| Compound | Functional | Remark | Dissociation energy at 0 K [eV] |
|---|---|---|---|
| gas-phase dissociation P(NHMe)3⁺ → P(NHMe)2 + NHMe⁺ (rearranged) | ωB97M-V//ωB97X-D3(BJ) | not checked against measurements | 2.12 |
| gas-phase dissociation Hf(OMe)4(OMe2)⁺ (rearranged) → Hf(OMe)3(OMe2) + OCH3⁺ (rearranged) | ωB97M-V//ωB97X-D3(BJ) | not checked against measurements | 4.30 |